Simulation summary

With DFT-r2SCAN, we obtain for Mo2CS2 (space group Cmcm) (no spin) a ΔH$_f$ of -0.14 eV/atom.